Computed values

compound	system	theory	remark	result
amorphous InGaZnO₄ quenched at 270 K/ps	In atom (bonded to 5 O; 2.20 Å from the defect) at an O vacancy holding one H (charge -1; as H on metal; the missing O was bonded to 1 In, 1 Ga and 2 Zn; nearest metals Ga at 1.9 Å, In at 2.2 Å, Zn at 2.2 Å, Zn at 2.7 Å and Zn at 3.6 Å)	DFT-r2SCAN	such values missed their lab check, which had only other elements; a learned potential made the glass; it may ionize in a larger cell; metals trap two of the electrons, and in HSE06 such forms are almost never as stable as charge +1	quadrupole coupling C_Q of ¹¹⁵In -332 MHz; field-gradient asymmetry η 0.45
am-In₂O₃	In atom (bonded to 5 O; 3.55 Å from the defect) at interstitial H (charge -1; as a hydroxyl; nearest metals In at 2.6 Å, In at 2.7 Å, In at 2.8 Å, In at 2.9 Å and In at 2.9 Å)	HSE06 on r²SCAN geometries	such values missed their lab check, which had only other elements; a learned potential made the glass; it may ionize in a larger cell; metals trap two of the electrons, and in HSE06 such forms are almost never as stable as charge +1; includes a lasting rearrangement of the glass	quadrupole coupling C_Q of ¹¹⁵In 287 MHz
non-crystalline In–Ga–Zn oxide with [In]:[Ga]:[Zn] = 2:1:1	In atom (bonded to 6 O; 3.98 Å from the defect) at interstitial H (charge +1; as a hydroxyl; nearest metals Zn at 2.3 Å, Ga at 2.4 Å, Zn at 2.9 Å, Zn at 3.0 Å and In at 3.0 Å)	DFT-r2SCAN	such values missed their lab check, which had only other elements; a learned potential made the glass; the structure isn't a minimum in HSE06	quadrupole coupling C_Q of ¹¹⁵In -181 MHz; field-gradient asymmetry η 0.63
non-crystalline In-Ga oxide of metal composition In:Ga = 1:1	In atom (bonded to 5 O; 2.65 Å from the defect) at an O vacancy holding two H (charge 0; as two H on metals; the missing O was bonded to 1 In and 2 Ga; nearest metals Ga at 1.9 Å, Ga at 2.0 Å, In at 2.2 Å, In at 3.5 Å and Ga at 3.7 Å)	LAK on r²SCAN geometries	such values missed their lab check, which had only other elements; a learned potential made the glass; the sign means little, as η is near 1	quadrupole coupling C_Q of ¹¹⁵In 291 MHz
non-crystalline In–Ga–Zn oxide with [In]:[Ga]:[Zn] = 3:1:2	In atom (bonded to 6 O; 3.69 Å from the defect) at an O vacancy holding one H (charge +1; as H on metal; the missing O was bonded to 3 In and 1 Zn; nearest metals Zn at 2.0 Å, In at 2.2 Å, In at 2.5 Å, In at 2.5 Å and In at 3.6 Å)	HSE06 on r²SCAN geometries	such values missed their lab check, which had only other elements; a learned potential made the glass	quadrupole coupling C_Q of ¹¹⁵In 120 MHz